Calculated properties

Formula & Symmetry & Functional & Result \\
\hline
BaCo2In9 & P6/mmm & r2SCAN & density 7.59 g/cm³; energy above competing phases 15 meV/atom; cohesive energy 2.96 eV/atom; states at Fermi level 0.18 per eV per atom \\
MnNa₂Se₃ & C2/m, #12 & r2SCAN & volume 22 Å³/atom \\